{"compound": "BaCa2PtO5", "space_group": "Immm", "method": "DFT-r2SCAN", "ΔE_hull [meV/atom]": 33, "cohesive energy per atom [eV atom⁻¹]": 5.26, "calculated density [g/cm^3]": 6.46, "DFT+SOC formation energy [eV atom⁻¹]": -2.375}
{"compound": "orthorhombic Cr3Nb2Si3", "space_group": "Amm2", "method": "DFT-r2SCAN", "Bader partial charge averaged over Nb sites [e]": 0.79, "Bader partial charge averaged over Cr sites [e]": 0.52, "Bader partial charge averaged over Si sites [e]": -1.04}
{"compound": "tetragonal Cu2LaO8Ra2Ta", "space_group": "P4/mmm", "method": "r²SCAN+U", "La 5d PDOS per atom integrated over occupied states": 1.2, "La 5d-band center vs. VBM (occupied states) [eV]": -2.61, "La 4f PDOS per atom integrated over occupied states": 0.2, "La 4f-band center vs. VBM (occupied states) [eV]": -1.37, "Cu 3d PDOS per atom integrated over occupied states": 9.3, "Cu 3d-band center vs. VBM (occupied states) [eV]": -3.54}
{"compound": "hexagonal DyPdTl", "space_group": "P-62m", "method": "DFT-r2SCAN", "compression modulus [GPa]": 94}
{"compound": "tetragonal CsCu4Se3", "space_group": "P4/mmm", "method": "DFT-r2SCAN", "imaginary dielectric function ε_2 (interband only) at 0.5 eV": 4.9, "imaginary dielectric function ε_2 (interband only) at 0.75 eV": 2.3, "imaginary dielectric function ε_2 (interband only) at 1 eV": 2.7, "imaginary dielectric function ε_2 (interband only) at 1.25 eV": 1.6, "imaginary dielectric function ε_2 (interband only) at 1.5 eV": 2.7, "imaginary dielectric function ε_2 (interband only) at 2 eV": 1.4}
{"compound": "tetragonal Au4Ga3GeSr2", "space_group": "P-4m2", "method": "DFT-r2SCAN", "Ge 4s PDOS per atom integrated over occupied states": 1.6, "DOS-weighted average of E − E_F over occupied Ge 4s states [eV]": -8.48, "Ge 4p PDOS per atom integrated over occupied states": 3.1, "DOS-weighted average of E − E_F over occupied Ge 4p states [eV]": -3.23}
{"compound": "vacancy-ordered double perovskite Cl6PdRb2", "method": "r²SCAN+rVV10", "electron effective mass [m_e]": 0.72}
{"compound": "rhombohedral As3NpZn3", "space_group": "R-3", "method": "DFT-r2SCAN", "effective valence band density of states (300 K) [cm⁻³]": 8.7e+18, "valence-band separation E_v1 − E_v2 within the VBM spin channel [eV]": 0.06, "magnitude of the VBM offset between spin channels [eV]": 0.68}